Computed values

At the r2SCAN+rVV10 level, Rb2AuIBr6 in P21/c shows a mean Bader basin volume V$_{Bader}$ of Rb of 29.1 Å3, a mean Bader basin volume V$_{Bader}$ of Au of 22.8 Å3, a mean Bader basin volume V$_{Bader}$ of I of 43.2 Å3 and a mean Bader basin volume V$_{Bader}$ of Br of 37.9 Å3.
According to r2SCAN, Tm2Au2Sn in P42/mnm has a Tm-5d N(E$_{F}$) per eV per Tm atom of 0.37, an Au-5d N(E$_{F}$) per eV per Au atom of 0.034, a Sn-5s N(E$_{F}$) per eV per Sn atom of 0.025 and a Sn-5p N(E$_{F}$) per eV per Sn atom of 0.23.